| compound | space group | case | method | result |
|---|---|---|---|---|
| Sn₂Ti₂Sc₂O | I4/mmm | neutral nitrogen interstitial defect, 35-atom supercell | BEEF-vdW | density of states within about 0.4 eV of the Fermi level 0.784 states/eV per atom |
| Zn₃Hf₅ | P4/mmm | - | r2SCAN+SOC | density of states within about 0.4 eV of the Fermi level 0.563 states/eV per atom |
| NiRhBa₂ | R3m | - | LDA | density of states within about 0.4 eV of the Fermi level 0.996 states/eV per atom; largest spin moment on one atom 0.000 μB |
| Cu₄Ca₃Si₂ | C2/m | neutral calcium vacancy (13-fold site), 27-atom supercell | HISS | density of states within about 0.4 eV of the Fermi level 0.336 states/eV per atom |